## AlGaN₂ (#129), -0.8% equibiaxial strain in (001)
DFT (r2SCAN) results
strain energy per atom: 1.818 meV/atom
average in-plane normal stress (+ tensile, − compressive): -3.781 GPa

## Br₃CdCl₃RbSb (#1), under uniaxial strain of +1.6% in the [100] direction, other dimensions fixed
DFT (r2SCAN) results
strain energy per atom: 0.701 meV/atom
longitudinal stress in uniaxial tension (+) or compression (−): 0.394 GPa

## beta-Si₂W, -0.8% uniaxial strain parallel to [112̄0]
DFT (PBEsol) results
strain energy per atom: 1.095 meV/atom
longitudinal stress in uniaxial tension (+) or compression (−): -3.312 GPa

## Al₂InN₃ (#164), +3% uniaxial strain parallel to [11̄00]
rMS-RPBEl results
strain energy per atom: 8.684 meV/atom
longitudinal stress in uniaxial tension (+) or compression (−): 9.256 GPa

## epsilon-Ag₃Sn (#59), +2% equibiaxial strain in (001)
hybrid DFT (HSE06) results
remark: doubtful
strain energy per atom: 5.211 meV/atom

## F₆RbTa (#225), +3% uniaxial strain parallel to [111]
DFT (r2SCAN) results
strain energy per atom: 0.215 meV/atom
longitudinal stress in uniaxial tension (+) or compression (−): 0.093 GPa

## TeZn (#181), +2.25% uniaxial strain parallel to [0001]
Stillinger-Weber (force field) results
remark: doubtful: it relaxed to a cell whose proportions differ from the given one's by over 8%
strain energy per atom: 2.552 meV/atom
longitudinal stress in uniaxial tension (+) or compression (−): 1.465 GPa

## SnTiO3 (P21/m), +1.2% biaxial strain in the (010) plane
r²SCAN+rVV10 results
strain energy per atom: 0.998 meV/atom
average in-plane normal stress (+ tensile, − compressive): 0.899 GPa

## BeS (#136), -0.5% uniaxial strain parallel to [001]
DFT (PBEsol) results
strain energy per atom: 0.231 meV/atom
longitudinal stress in uniaxial tension (+) or compression (−): -0.836 GPa

## Cu₂InLaO₄ (#164), +3% equibiaxial strain in (0001)
SevenNet-0 (machine-learned potential) results
strain energy per atom: 11.98 meV/atom
average in-plane normal stress (+ tensile, − compressive): 3.751 GPa

## Al₃BN₄ (#215), -0.5% equibiaxial strain in (110)
DFT (PBEsol) results
strain energy per atom: 0.750 meV/atom
average in-plane normal stress (+ tensile, − compressive): -2.616 GPa

## Cd₄HgS₃Te₂ (#160), [112̄0], [11̄00] shear strain component = +6.75%
BEEF-vdW results
strain energy per atom: 6.436 meV/atom
shearing stress: 1.018 GPa